Calculated properties

With DFT-r2SCAN, we obtain for a substitutional cadmium impurity at the indium site (site 1 of 3) in In$_{5}$GaSb$_{6}$ (Pmm2, No. 25) (substituted fraction x = 1/20) a unit-cell edge length a of 4.565 angstrom, a lattice parameter b of 13.78 angstrom, a length of lattice vector c of 6.483 angstrom, a ⟨d⟩ from the doped site to its 4 NNs of 2.802 angstrom and a relative change in mean atomic volume of -0.464 %. Calculations on In2Al4As5Sb (P3m1) with DFT-r2SCAN yield a unit-cell edge length a of 4.161 angstrom and a length of lattice vector c of 20.59 angstrom. With DFT-r2SCAN, we obtain for Mn substituting for Cu in HfCuAl5 (P4/mmm) (1 in 4) a unit-cell edge length a of 4.128 angstrom, a length of lattice vector c of 6.703 angstrom, a ⟨d⟩ from the doped site to its 8 NNs of 2.420 angstrom and a relative change in mean atomic volume of -0.549 %. Calculations on MgZn3S2Se2 (R3m) with DFT-r2SCAN yield a unit-cell edge length a of 3.945 angstrom and a length of lattice vector c of 38.95 angstrom. Calculations on Ru4Zn2SnGe (P4/mmm) with DFT-r2SCAN yield a unit-cell edge length a of 4.294 angstrom and a length of lattice vector c of 6.128 angstrom. With DFT-r2SCAN, we obtain for YPtSi$_{2}$ (P2$_{1}$/m, No. 11) a unit-cell edge length a of 4.126 angstrom, a lattice parameter b of 4.155 angstrom and a length of lattice vector c of 8.678 angstrom. Calculations on a substitutional tin impurity at the bismuth site in NaBi$_{2}$ (Fd$\bar{3}$m, No. 227) (substituted fraction x = 1/16) with DFT-r2SCAN yield a unit-cell edge length a of 9.315 angstrom, a ⟨d⟩ from the doped site to its 6 NNs of 3.229 angstrom and a relative change in mean atomic volume of -0.572 %. Calculations on Hf$_{6}$RuIn$_{2}$ (P$\bar{6}$2m, No. 189) with DFT-r2SCAN yield a unit-cell edge length a of 8.105 angstrom and a length of lattice vector c of 3.356 angstrom.